DFT results

[DFT-PBEsol] TaNbP2 (Imm2), (100) surface, 6.6 Å film: surface energy = 2.95 J/m2